First-principles data

* Si-doped Σ17(410)[001] symmetric tilt grain boundary in fcc Cu, one impurity atom per 0.79 nm²: RPBE (remark: the same calculation in r2SCAN missed its lab check) segregation energy from a substitutional site in bulk Cu (negative if bound) (most stable site) -0.31 eV